The reaction HBr(g) → HBr(surface, split or whole) on initially bare MgO(100), after adsorbing 2.8 HBr per nm² (1.41 nm² cell) was studied in RPBE//r²SCAN+rVV10 (remark: not checked against measurements; a rebuilt layer, which a real surface needn't reach), where its average ΔE of reaction over the coverage range from zero to the present coverage equals -0.83 eV and its average reaction energy from 0.7 per nm² to this coverage equals -0.79 eV.